Computed values

[PET-MAD-S 1.6 (machine-learned potential)] AuPd2InSn2 (P-3m1) (remark: without LO-TO splitting): highest-frequency Γ mode without LO–TO splitting = 175 cm-1
[r2SCAN] Mn₄Al₃ (No. 139) (remark: without LO-TO splitting): highest-frequency Γ mode without LO–TO splitting = 430 cm-1
[PBEsol] Ag₂GeTe₃ (No. 44) (remark: without LO-TO splitting): highest-frequency Γ mode without LO–TO splitting = 220 cm-1
[PBEsol] TiNbMo4 (Cmmm) (remark: without LO-TO splitting): highest-frequency Γ mode without LO–TO splitting = 271 cm-1
[PET-OMat-S (machine-learned potential)] CoNiAs (No. 216) (remark: without LO-TO splitting): highest-frequency Γ mode without LO–TO splitting = 274 cm-1
[PBEsol] Ti5GaSb2 (I4/mcm) (remark: without LO-TO splitting): highest-frequency Γ mode without LO–TO splitting = 332 cm-1
[MACE-MPA-0 (machine-learned potential)] CsGaBiH (No. 156) (remark: without LO-TO splitting): highest-frequency Γ mode without LO–TO splitting = 1453 cm-1
[PBEsol] Li₂TlCl₃ (No. 71) (remark: without LO-TO splitting): highest-frequency Γ mode without LO–TO splitting = 343 cm-1
[PBEsol] Mn₂CoZn (No. 216) (remark: doubtful; without LO-TO splitting): highest-frequency Γ mode without LO–TO splitting = 277 cm-1
[PET-OMAD-S (machine-learned potential)] Hf₅TiN₅ (No. 12) (remark: without LO-TO splitting): highest-frequency Γ mode without LO–TO splitting = 576 cm-1
[PET-OMat-S (machine-learned potential)] Zr5Ru (C2/m) (remark: without LO-TO splitting): highest-frequency Γ mode without LO–TO splitting = 199 cm-1
[MACE-MPA-0 (machine-learned potential)] TaNb₂Co₉ (No. 166) (remark: without LO-TO splitting): highest-frequency Γ mode without LO–TO splitting = 263 cm-1